Simulation summary

Formula	Symmetry	Method	Result	expt.
GaGe₃Si₆	I4̄m2	PBEsol, fully quasi-harmonic	fully quasi-harmonic average linear thermal expansivity at 300 K using the PBEsol functional 3.2 10⁻⁶/K	-
SrOsSi₃	I4mm	PBEsol, fully quasi-harmonic	fully quasi-harmonic average linear thermal expansivity at 300 K using the PBEsol functional 11.5 10⁻⁶/K	-
TmHg	Pm3̄m	PBEsol, fully quasi-harmonic	fully quasi-harmonic average linear thermal expansivity at 300 K using the PBEsol functional 13.9 10⁻⁶/K	-
AgZnAl	Pnma	DFT-PBEsol	fully quasi-harmonic average linear thermal expansivity at 300 K using the PBEsol functional 25.7 10⁻⁶/K; magnitude ratio of negative to positive mode contributions to the CTE at 300 K (PBEsol) 0.0 %; mean linear CTE mismatch vs 21 × 10⁻⁶/K at 300 K (PBEsol) 0.5 10⁻⁶/K	-
Ag₂Al	Pnma	DFT-PBEsol	fully quasi-harmonic average linear thermal expansivity at 300 K using the PBEsol functional 20.4 10⁻⁶/K; magnitude ratio of negative to positive mode contributions to the CTE at 300 K (PBEsol) 0.0 %; mean linear CTE mismatch vs 21 × 10⁻⁶/K at 300 K (PBEsol) 3.1 10⁻⁶/K	Ag2Al (P63/mmc): linear thermal expansion coefficient = 23 10⁻⁶/K (293 K, polycrystalline average derived from measured a- and c-axis expansion, X-ray diffraction)
PrOsIrB₂	Fdd2	PBEsol, fully quasi-harmonic	fully quasi-harmonic average linear thermal expansivity at 300 K using the PBEsol functional 5.3 10⁻⁶/K	-
PaRhPb	F4̄3m	DFT-PBEsol	fully quasi-harmonic average linear thermal expansivity at 300 K using the PBEsol functional 11.0 10⁻⁶/K; magnitude ratio of negative to positive mode contributions to the CTE at 300 K (PBEsol) 0.0 %	-
InSn₇	P4̄3m	DFT-PBEsol	fully quasi-harmonic average linear thermal expansivity at 300 K using the PBEsol functional 5.5 10⁻⁶/K; magnitude ratio of negative to positive mode contributions to the CTE at 300 K (PBEsol) 47 %	-
Hf₂Zr₃Si₅	Cmcm	DFT-PBEsol	fully quasi-harmonic average linear thermal expansivity at 300 K using the PBEsol functional 7.6 10⁻⁶/K; magnitude ratio of negative to positive mode contributions to the CTE at 300 K (PBEsol) 0.0 %	-
Mg₃Ru₂	P4₁32	DFT-PBEsol	fully quasi-harmonic average linear thermal expansivity at 300 K using the PBEsol functional 11.4 10⁻⁶/K; magnitude ratio of negative to positive mode contributions to the CTE at 300 K (PBEsol) 0.0 %	-
TbScW₂C₃	Cm	DFT-PBEsol	fully quasi-harmonic average linear thermal expansivity at 300 K using the PBEsol functional 5.2 10⁻⁶/K; magnitude ratio of negative to positive mode contributions to the CTE at 300 K (PBEsol) 0.0 %; magnitude of the average linear CTE at 300 K from PBEsol 5.1 10⁻⁶/K	-
BaPd₅P₃	Cmcm	DFT-PBEsol	fully quasi-harmonic average linear thermal expansivity at 300 K using the PBEsol functional 14.8 10⁻⁶/K; magnitude ratio of negative to positive mode contributions to the CTE at 300 K (PBEsol) 0.0 %	-
TaSbAs	C2/m	PBEsol, fully quasi-harmonic	fully quasi-harmonic average linear thermal expansivity at 300 K using the PBEsol functional 7.8 10⁻⁶/K	-
ErGa3	Pm-3m	DFT-PBEsol	fully quasi-harmonic average linear thermal expansivity at 300 K using the PBEsol functional 19.6 10⁻⁶/K; magnitude ratio of negative to positive mode contributions to the CTE at 300 K (PBEsol) 0.0 %; mean linear CTE mismatch vs 21 × 10⁻⁶/K at 300 K (PBEsol) 3.2 10⁻⁶/K	-
Lu₂CSb	P6₃/mmc	DFT-PBEsol	fully quasi-harmonic average linear thermal expansivity at 300 K using the PBEsol functional 10.4 10⁻⁶/K; proportion of the positive thermal expansion contribution cancelled by negative-Grüneisen phonons at 300 K in PBEsol 0.0 %	-
inverse perovskite Nd₃InN	-	DFT-PBEsol	fully quasi-harmonic average linear thermal expansivity at 300 K using the PBEsol functional 8.3 10⁻⁶/K; proportion of the positive thermal expansion contribution cancelled by negative-Grüneisen phonons at 300 K in PBEsol 0.0 %	-